DFT results

Within r2SCAN ΔSCF on r2SCAN+rVV10 geometries, a B atom (bonded to 3 Cl, and to O of the surface) of intact adsorbed BCl3 on AlN (101̄0) face with all top aluminum sites singly occupied by OH and all top nitrogen sites singly occupied by hydrogen (coverage 1.08 × 10¹⁴ cm⁻²) (remark: not checked against measurements; the surface is metastable, as it has a lower form; a bond of the surface opens) is found to have a B 1s BE shift from B with 3 bonded Cl neighbors in BCl₃ vapor of -2.93 eV, an initial-state part of BE(B 1s) − BE(1s of B bonded to 3 Cl in BCl₃ gas) of -1.78 eV and a B 1s final-state shift (screening part only) vs. B bonded to 3 Cl in BCl₃(g) of -1.15 eV.